CO2 adsorbed on Ru(0001) precovered with 5.9 O per nm², 1.02 nm² cell; r2SCAN+rVV10//rev-vdW-DF2 (remark: the same calculation in rev-vdW-DF2 missed its lab check on clean surfaces; it binds differently on the clean surface); weakening of adsorption relative to the clean surface (positive if weaker) 0.25 eV